{"formula": "KTP-type RbSnO5As", "xc": "r2SCAN shifted to the HSE06 gap", "onset of direct absorption at 1 per μm [eV]": 4.84, "theoretical onset above band gap [eV]": 0.63, "onset of direct absorption at 10 per μm [eV]": 5.79, "direct absorption at 589 nm [per μm]": 0.00, "efficiency of an ideal solar cell 0.5 μm thick by direct absorption [%]": 0.0}
{"formula": "Na2DyHoS4", "sg": "P2/m", "xc": "r2SCAN shifted to the HSE06 gap", "remark": "4f levels left out", "onset of direct absorption at 1 per μm [eV]": 4.01, "theoretical onset above band gap [eV]": 0.81, "onset of direct absorption at 10 per μm [eV]": 4.07, "direct absorption at 589 nm [per μm]": 0.00, "efficiency of an ideal solar cell 0.5 μm thick by direct absorption [%]": 0.0}
{"formula": "PaIn2I4Cl2", "sg": "C2/m", "xc": "r2SCAN+rVV10 shifted to the HSE06 gap", "onset of direct absorption at 1 per μm [eV]": 4.19, "theoretical onset above band gap [eV]": 1.27, "onset of direct absorption at 10 per μm [eV]": 5.04, "direct absorption at 589 nm [per μm]": 0.00, "efficiency of an ideal solar cell 0.5 μm thick by direct absorption [%]": 1.1}
{"formula": "Ga4La2Ba6O15", "sg": "Cc", "xc": "r2SCAN shifted to the HSE06 gap", "onset of direct absorption at 1 per μm [eV]": 5.32, "theoretical onset above band gap [eV]": 0.14, "onset of direct absorption at 10 per μm [eV]": 6.05, "direct absorption at 589 nm [per μm]": 0.00, "efficiency of an ideal solar cell 0.5 μm thick by direct absorption [%]": 0.0}